First-principles data

crystal; symmetry; functional; result
Sn4SbSe7; Cm, No. 8; r²SCAN+rVV10; single-crystal elastic constant C46 -2.7 GPa
VAl intermetallic; Pmma, No. 51; r²SCAN; "EFG tensor eigenvalue V_zz for V 0.84 ×10²¹ V/m²; vanadium electric field gradient (EFG) asymmetry parameter 0.32; absolute value of the nuclear quadrupole coupling constant of vanadium 1.05 MHz; highest-frequency V NQR line 0.224 MHz; EFG tensor eigenvalue V_zz for Al -1.25 ×10²¹ V/m²; aluminum electric field gradient (EFG) asymmetry parameter 0.50"
La3PTe2; Immm, No. 71; r²SCAN+rVV10; "intraband plasma frequency 3.82 eV; rms Fermi velocity ⟨v_F²⟩^(1/2) 6.09 ×10⁵ m/s; ρ·λ 21.2 ×10⁻¹⁶ Ω m²; smallest intraband plasma frequency 2.92 eV; highest plasma frequency ω_p in any direction 4.48 eV; ρ × λ (best axis) 16.4 ×10⁻¹⁶ Ω m²"
Ba3B10O17Br2; C2/c, No. 15; HSE06; "calculated smallest direct gap 5.85 eV; calculated E_g (with SOC) 5.80 eV"
magnesium ruthenium fluoride (MgRuF6); R-3, No. 148; r²SCAN; "nearest-neighbour Ru–F distance 1.92 Å; nearest-neighbour Mg–F distance 1.98 Å"
Ag2Nb2(P2O7)3; P63/m, No. 176; r²SCAN; "nearest-neighbour P–O distance 1.47 Å; nearest-neighbour Nb–O distance 1.97 Å; nearest-neighbour Ag–O distance 2.42 Å"
thallium cerium dysprosium sulfide (Tl3CeDy2S6); C2/m, No. 12; r²SCAN+rVV10; net magnetisation (Dy-4f moments not included) 0.00 μB per formula unit
barium gold bismuth oxide (Ba7AuBi2O2); I4/mmm, No. 139; r²SCAN+rVV10; "mean net atomic charge of Ba from Bader analysis 1.25 e; mean net atomic charge of Au from Bader analysis -2.07 e; mean net atomic charge of Bi from Bader analysis -1.85 e; mean net atomic charge of O from Bader analysis -1.49 e"